Calculated properties

Crystal & Symmetry & Case & Theory & Remark & Result \\
\hline
CaZnOS & P63mc & Zn vacancy (V_Zn) & r2SCAN with HSE06 band edges & - & transition level above valence band (-1/-2) 1.71 eV; transition level below conduction band (-1/-2) 2.33 eV \\
Na2PbI4 (sodium lead iodide) & Cmmm & interstitial H atom (H_i) & HSE06 & further charges may be stable & transition level above valence band (+1/-1) 1.71 eV; transition level below conduction band (+1/-1) 1.86 eV \\